Simulation summary

[r2SCAN] Cs2SrO2 (Ibam): formation energy from the elements = -1.76 eV atom⁻¹